{"formula": "Q³ α-cristobalite SiO₂(101) surface (4.9 SiOH nm⁻²)", "case": "band of the bend of OH bonded to Si (the 2nd highest in wavenumber of 3 such; one mode per cell) at the reacting site after the step O-H* + Si(nPr)(OMe)3 → O-Si(OMe)3* + C3H8, slab model with a cell area of 1.6 nm²", "xc": "rev-vdW-DF2", "remark": "not checked against measurements; the product may have lower forms", "surface-normal component of the infrared intensity per cell [km/mol]": 2.7}
{"formula": "alpha-Al₂O₃", "sg": "No. 167", "case": "pair made of a hafnium-on-aluminum substitution and a chlorine-on-oxygen substitution (Hf(Al)–Cl(O)), charge +1, spin 1/2, about C1 symmetry, nucleus: Hf with 5 O at 2.00 to 2.22 Å and 1 Cl at 2.37 Å, part of the defect and with the most spin", "xc": "r²SCAN on HSE06 geometries", "net unpaired spin inside the atomic Voronoi polyhedron [electrons]": 0.622}
{"formula": "amorphous indium gallium zinc oxide with an atomic ratio of In:Ga:Zn = 5:1:6", "case": "O atom (bonded to 1 In, 1 Ga and 2 Zn; 3.09 Å from the defect) at an O vacancy with one H 2.7 Å away (charge -1; as H on metal; the missing O was bonded to 2 In and 2 Zn; the metals nearest to the vacant site are In at 1.7 Å, Zn at 1.9 Å, In at 2.0 Å, Zn at 2.7 Å and Ga at 3.6 Å)", "xc": "r²SCAN", "remark": "not checked against measurements; a learned potential made the glass; it may ionize in a larger cell; metals trap two of the electrons, and in HSE06 such forms are almost never as stable as charge +1; without the cell's charged background, about 0.2 eV higher per unit of positive charge; with the core hole its sign may differ", "initial-state oxygen 1s core-electron binding energy minus its mean value in the film without defects [eV]": 0.86, "change in the atom's initial-state O 1s binding energy on introducing the defect [eV]": -0.03}
{"formula": "w-GaN with 4.17% As on the anion sublattice", "case": "zero stress, Ga₄₈N₄₆As₂ supercell, homogeneous polarization switching via the layered hexagonal phase", "xc": "r²SCAN+rVV10", "remark": "not checked against measurements", "energy barrier to polarisation reversal, ΔE_b [meV per formula unit]": 515.8, "energy of the switched state relative to the initial state, with the dopant sites unchanged [meV per formula unit]": 0.0, "P_s along c (ΔP/2) [μC cm⁻²]": 130.8}
{"formula": "GaN (101̄0) slab, F-capped at every top Ga and H-capped at every top N, with 8.1 HF/nm² adsorbed", "case": "in-plane supercell area: 0.99 nm2", "xc": "r²SCAN+rVV10", "remark": "a rebuilt layer, which a real surface needn't reach", "broken back-bond count per simulation cell": 6}
{"formula": "In₂O₃ in the amorphous state", "case": "O atom (bonded to 4 In; 2.70 Å from the defect) at interstitial H (charge +1; as a hydroxyl; nearest metals In at 2.6 Å, In at 2.6 Å, In at 2.6 Å, In at 2.7 Å and In at 2.8 Å)", "xc": "r²SCAN", "remark": "such values missed their lab check; a learned potential made the glass", "¹⁷O quadrupolar coupling constant C_Q [MHz]": -3.57, "quadrupolar asymmetry": 0.75}
{"formula": "GaAs (110) surface, bare before adsorption, with 11.8 × 10¹⁴ Br atoms/cm² adsorbed", "case": "in-plane supercell area: 1.35 nm2", "xc": "r²SCAN+rVV10", "remark": "a rebuilt layer, which a real surface needn't reach", "avg. Bader partial charge, added Br on 2 Ga [e]": -0.51, "mean bonded Br-Ga interatomic distance, added Br attached to 2 Ga [Å]": 2.514}
{"formula": "nitrided SiO₂ layer on the basal faces of 4H-SiC", "case": "C atom (bonded to 1 O at 1.43 Å and 3 Si at 1.90 to 1.95 Å; 3.0 Å from the defect's centre; 0.8 Å into the 4H-SiC from the interface at the C face (000-1) of 4H-SiC) at interstitial H (charge +1; at the interface at the C face (000-1) of 4H-SiC) in a stack", "xc": "HSE06", "remark": "one small model of the interface", "ground-state IAO charge of C [e]": -0.55}
{"formula": "HfO₂(001) (monoclinic, clean surface)", "case": "surface O atom (bonded to 2 Hf, and to B of the adsorbate; 0.1 Å above the adsorbate-free surface's top heavy atom; one of 2 alike) beside reacted BF3 (split into BF2 (on Hf and O) and F (on Hf)), 0.95 nm⁻² coverage", "xc": "PBEsol ΔSCF on r²SCAN+rVV10 geometries", "remark": "its lab check passed, but had no case like this; the surface is metastable, as it has a lower form; other products may be lower", "O 1s BE (vs. E_vac of the adsorbate-free surface, one-point calibration to experiment) [eV]": 536.81, "O 1s core-level shift with respect to the substrate line [eV]": 0.63}
{"formula": "dissociation of adsorbed SiH₂I₂ into SiH₂I* and I* on the Ru/Si-terminated (110) surface of CsCl-type RuSi at an extra Si precoverage of 14.4 nm⁻²", "case": "periodic surface cell of 0.97 square nanometres", "xc": "harmonic transition-state theory on rev-vdW-DF2", "remark": "this method missed its lab check on clean surfaces' barriers", "log10 of the forward rate coefficient in s⁻¹ at 200 °C": 5.9, "log10 of the forward rate coefficient in s⁻¹ at 300 °C": 7.1, "log10 of the forward rate coefficient in s⁻¹ at 400 °C": 7.9, "reactive sticking coefficient at 300 °C (log10)": -5.3}
{"formula": "N on O's site near the interface of amorphous HfO2 on amorphous InGaZn4O7", "case": "2.8 Å into the amorphous HfO2 from interface 2, at a site bonded to 3 Hf + 1 Zn", "xc": "TASK", "remark": "one site in one model; a metastable level in HSE06; includes a wider rearrangement of the stack; not converged with the cell's size; the same calculation in HSE06 missed its lab check", "(+5/+4) charge transition level above the a-InGaZn₄O₇ VBM [eV]": 1.16, "(+4/+3) charge transition level above the a-InGaZn₄O₇ VBM [eV]": 0.89, "(+1/0) charge transition level above the a-InGaZn₄O₇ VBM [eV]": 1.49}
{"formula": "interstitial O in amorphous In-Ga-Zn oxide (In:Ga:Zn = 2:1:2)", "case": "mean over sites", "xc": "r²SCAN + transition-state theory", "remark": "a learned potential made the glass; not checked against measurements; it may sooner change its charge at most sites; a lower hop is often missed", "log10 k_hop, O-O bond passing to a different O pair via the lowest barrier, k in s⁻¹, q = 0, 100 °C": -0.7, "log10 k_hop, O-O bond passing to a different O pair via the lowest barrier, k in s⁻¹, q = 0, 250 °C": 3.3, "log10 k_hop, O-O bond passing to a different O pair via the lowest barrier, k in s⁻¹, q = 0, 400 °C": 5.5}